compound, functional, net magnetic moment [μB per atom]
Th6Mn23-type Yb6Fe23, r2SCAN, 2.1